Calculated properties

| compound | space group | observed | theory | result |
|---|---|---|---|---|
| CaPbGa4O8 | Imm2 | - | r²SCAN shifted to the HSE06 gap + SOC | static refractive index n(0) 1.92; electronic part of the relative permittivity (ε_el) 3.69; refractive index n (λ = 589 nm) 1.97; birefringence in the long-wavelength limit 0.021; 589 nm birefringence 0.032; Abbe coefficient 24 |
| C8H12Cl3N5Os | C2/c, no. 15 | - | r²SCAN+rVV10 shifted to the HSE06 gap | static refractive index n(0) 1.83; electronic part of the relative permittivity (ε_el) 3.35; refractive index n (λ = 589 nm) 1.88; birefringence in the long-wavelength limit 0.022; 589 nm birefringence 0.037; Abbe coefficient 20 |
| C16H16N2O2S | P-1, no. 2 | - | r²SCAN+rVV10 shifted to the HSE06 gap | static refractive index n(0) 1.85; electronic part of the relative permittivity (ε_el) 3.42; refractive index n (λ = 589 nm) 1.93; birefringence in the long-wavelength limit 0.440; 589 nm birefringence 0.531; Abbe coefficient 13 |
| Cs4TlPu3O12 | C2/m, no. 12 | - | r²SCAN shifted to the HSE06 gap | static refractive index n(0) 2.22; electronic part of the relative permittivity (ε_el) 4.91; refractive index n (λ = 589 nm) 2.40; birefringence in the long-wavelength limit 0.058; 589 nm birefringence 0.122; optical absorption edge at 1 μm⁻¹ (direct transitions only) 2.52 eV |
| Sr2NbMoO6 | Fm-3m | - | r²SCAN+U shifted to the HSE06 gap | static refractive index n(0) 2.47; electronic part of the relative permittivity (ε_el) 6.11; refractive index n (λ = 589 nm) 3.17; optical absorption edge at 1 μm⁻¹ (direct transitions only) 2.25 eV; computed absorption onset energy minus bandgap 1.31 eV; optical absorption edge at 10 μm⁻¹ (direct transitions only) 2.37 eV |
| Eu(SH)Br | P63mc | - | r²SCAN+rVV10 shifted to the HSE06 gap | static refractive index n(0) 1.87; electronic part of the relative permittivity (ε_el) 3.51; refractive index n (λ = 589 nm) 1.95; birefringence in the long-wavelength limit 0.088; 589 nm birefringence 0.131; Abbe coefficient 10 |
| Li3CuI4 | I-42m, no. 121 | - | r²SCAN+rVV10 shifted to the HSE06 gap | static refractive index n(0) 1.89; electronic part of the relative permittivity (ε_el) 3.56; refractive index n (λ = 589 nm) 1.94; birefringence in the long-wavelength limit 0.001; 589 nm birefringence 0.001; Abbe coefficient 27 |
| Cs3Sm2AcTe6 | C2/m, no. 12 | - | r²SCAN+rVV10 shifted to the HSE06 gap | static refractive index n(0) 2.42; electronic part of the relative permittivity (ε_el) 5.84; refractive index n (λ = 589 nm) 2.69; birefringence in the long-wavelength limit 0.108; 589 nm birefringence 0.197; optical absorption edge at 1 μm⁻¹ (direct transitions only) 2.69 eV |
| Mn(SO4)2·2H2O | P-1 | - | r²SCAN+U+rVV10 shifted to the HSE06 gap | static refractive index n(0) 1.88; electronic part of the relative permittivity (ε_el) 3.55; refractive index n (λ = 589 nm) 1.98; birefringence in the long-wavelength limit 0.249; 589 nm birefringence 0.353; Abbe coefficient 9.7 |
| SrSn3Se4 | Pm, no. 6 | - | r²SCAN+rVV10 shifted to the HSE06 gap | static refractive index n(0) 3.63; electronic part of the relative permittivity (ε_el) 13.2; refractive index n (λ = 589 nm) 4.49; birefringence in the long-wavelength limit 0.389; 589 nm birefringence 0.710; optical absorption edge at 1 μm⁻¹ (direct transitions only) 1.00 eV |
| C10H10N4O2S2 | P-1, no. 2 | - | r²SCAN+rVV10 shifted to the HSE06 gap | static refractive index n(0) 1.79; electronic part of the relative permittivity (ε_el) 3.20; refractive index n (λ = 589 nm) 1.83; birefringence in the long-wavelength limit 0.183; 589 nm birefringence 0.205; Abbe coefficient 25 |
| SrPb2SnBr8 | P2/m, no. 10 | - | r²SCAN shifted to the HSE06 gap + SOC | static refractive index n(0) 2.15; electronic part of the relative permittivity (ε_el) 4.63; refractive index n (λ = 589 nm) 2.31; birefringence in the long-wavelength limit 0.022; 589 nm birefringence 0.026; optical absorption edge at 1 μm⁻¹ (direct transitions only) 2.81 eV |
| C19H19NO | Cc, no. 9 | - | r²SCAN+rVV10 shifted to the HSE06 gap | static refractive index n(0) 1.75; electronic part of the relative permittivity (ε_el) 3.05; refractive index n (λ = 589 nm) 1.78; birefringence in the long-wavelength limit 0.152; 589 nm birefringence 0.171; Abbe coefficient 29 |
| Dy2O3 | P-3m1 | Dy2O3 (C, Ia-3): refractive index = 1.974 (at 589 nm); Dy2O3 (Ia-3): electronic permittivity = 3.42 (optical region, evaporated thin film) | r²SCAN shifted to the HSE06 gap | static refractive index n(0) 1.99; electronic part of the relative permittivity (ε_el) 3.97; refractive index n (λ = 589 nm) 2.02; birefringence in the long-wavelength limit 0.038; 589 nm birefringence 0.038; Abbe coefficient 45 |
| SrLaAgS3 | Pnma, no. 62 | - | r²SCAN+rVV10 shifted to the HSE06 gap | static refractive index n(0) 2.42; electronic part of the relative permittivity (ε_el) 5.83; refractive index n (λ = 589 nm) 2.56; birefringence in the long-wavelength limit 0.053; 589 nm birefringence 0.053; optical absorption edge at 1 μm⁻¹ (direct transitions only) 3.11 eV |
| lithium propionate | P2_1/c, no. 14 | - | r²SCAN+rVV10 shifted to the HSE06 gap | static refractive index n(0) 1.53; electronic part of the relative permittivity (ε_el) 2.33; refractive index n (λ = 589 nm) 1.54; birefringence in the long-wavelength limit 0.099; 589 nm birefringence 0.105; Abbe coefficient 66 |
| Na2BaTa2O7 | I4/mmm, no. 139 | - | r²SCAN shifted to the HSE06 gap | static refractive index n(0) 1.96; electronic part of the relative permittivity (ε_el) 3.86; refractive index n (λ = 589 nm) 2.01; birefringence in the long-wavelength limit 0.041; 589 nm birefringence 0.041; Abbe coefficient 31 |
| LaY3Al4O12 | R32, no. 155 | - | r²SCAN shifted to the HSE06 gap | static refractive index n(0) 1.94; electronic part of the relative permittivity (ε_el) 3.77; refractive index n (λ = 589 nm) 1.97; birefringence in the long-wavelength limit 0.039; 589 nm birefringence 0.040; Abbe coefficient 55 |
| K3BiO4 | P-1, no. 2 | - | r²SCAN shifted to the HSE06 gap | static refractive index n(0) 1.80; electronic part of the relative permittivity (ε_el) 3.23; refractive index n (λ = 589 nm) 1.87; birefringence in the long-wavelength limit 0.077; 589 nm birefringence 0.098; Abbe coefficient 13 |
| Y3TeI7 | P3m1, no. 156 | - | r²SCAN shifted to the HSE06 gap + SOC | static refractive index n(0) 2.19; electronic part of the relative permittivity (ε_el) 4.81; refractive index n (λ = 589 nm) 2.34; birefringence in the long-wavelength limit 0.061; 589 nm birefringence 0.092; optical absorption edge at 1 μm⁻¹ (direct transitions only) 2.83 eV |
| BaPd2O3 | I4_1/amd, no. 141 | - | r²SCAN shifted to the HSE06 gap | static refractive index n(0) 2.35; electronic part of the relative permittivity (ε_el) 5.51; refractive index n (λ = 589 nm) 2.48; birefringence in the long-wavelength limit 0.206; 589 nm birefringence 0.287; Abbe coefficient 12 |
| Ba3H5Br | Cmcm, no. 63 | - | r²SCAN shifted to the HSE06 gap | static refractive index n(0) 1.93; electronic part of the relative permittivity (ε_el) 3.74; refractive index n (λ = 589 nm) 2.00; birefringence in the long-wavelength limit 0.002; 589 nm birefringence 0.007; Abbe coefficient 19 |
| CsNaHfSe3 | Cmcm | - | r²SCAN+rVV10 shifted to the HSE06 gap | static refractive index n(0) 2.22; electronic part of the relative permittivity (ε_el) 4.91; refractive index n (λ = 589 nm) 2.39; birefringence in the long-wavelength limit 0.158; 589 nm birefringence 0.279; optical absorption edge at 1 μm⁻¹ (direct transitions only) 2.69 eV |
| Ba2MgIrO6 | Fm-3m, no. 225 | - | r²SCAN shifted to the HSE06 gap | static refractive index n(0) 2.46; electronic part of the relative permittivity (ε_el) 6.07; refractive index n (λ = 589 nm) 3.16; optical absorption edge at 1 μm⁻¹ (direct transitions only) 2.15 eV; computed absorption onset energy minus bandgap 0.51 eV; optical absorption edge at 10 μm⁻¹ (direct transitions only) 2.24 eV |
| Na5CuO2Te | P4/mmm, no. 123 | - | r²SCAN shifted to the HSE06 gap | static refractive index n(0) 1.88; electronic part of the relative permittivity (ε_el) 3.55; refractive index n (λ = 589 nm) 1.98; birefringence in the long-wavelength limit 0.035; 589 nm birefringence 0.039; Abbe coefficient 12 |
| Al3Cm3Si3O12N2 | C2, no. 5 | - | r²SCAN shifted to the HSE06 gap | static refractive index n(0) 1.89; electronic part of the relative permittivity (ε_el) 3.57; refractive index n (λ = 589 nm) 1.91; birefringence in the long-wavelength limit 0.020; 589 nm birefringence 0.022; Abbe coefficient 51 |
| C10H14O | Cmc21 | - | r²SCAN+rVV10 shifted to the HSE06 gap | static refractive index n(0) 1.66; electronic part of the relative permittivity (ε_el) 2.74; refractive index n (λ = 589 nm) 1.67; birefringence in the long-wavelength limit 0.027; 589 nm birefringence 0.029; Abbe coefficient 65 |
| Na5AgS3 | C2/c, no. 15 | - | r²SCAN shifted to the HSE06 gap | static refractive index n(0) 1.99; electronic part of the relative permittivity (ε_el) 3.95; refractive index n (λ = 589 nm) 2.12; birefringence in the long-wavelength limit 0.033; 589 nm birefringence 0.069; optical absorption edge at 1 μm⁻¹ (direct transitions only) 2.60 eV |
| SrGe6N8 | Imm2, no. 44 | - | r²SCAN shifted to the HSE06 gap | static refractive index n(0) 2.17; electronic part of the relative permittivity (ε_el) 4.70; refractive index n (λ = 589 nm) 2.23; birefringence in the long-wavelength limit 0.027; 589 nm birefringence 0.035; Abbe coefficient 27 |
| Sc4Hf3O12 | P-1, no. 2 | - | r²SCAN shifted to the HSE06 gap | static refractive index n(0) 2.03; electronic part of the relative permittivity (ε_el) 4.12; refractive index n (λ = 589 nm) 2.06; birefringence in the long-wavelength limit 0.029; 589 nm birefringence 0.031; Abbe coefficient 45 |
| KTlIn2Cl8 | I-4, no. 82 | - | r²SCAN+rVV10 shifted to the HSE06 gap | static refractive index n(0) 1.78; electronic part of the relative permittivity (ε_el) 3.15; refractive index n (λ = 589 nm) 1.81; birefringence in the long-wavelength limit 0.010; 589 nm birefringence 0.010; Abbe coefficient 29 |
| Cs2Pt3Po4 | Fmmm | - | r²SCAN shifted to the HSE06 gap + SOC | static refractive index n(0) 3.37; electronic part of the relative permittivity (ε_el) 11.4; refractive index n (λ = 589 nm) 3.35; birefringence in the long-wavelength limit 0.131; 589 nm birefringence 1.023; optical absorption edge at 1 μm⁻¹ (direct transitions only) 1.04 eV |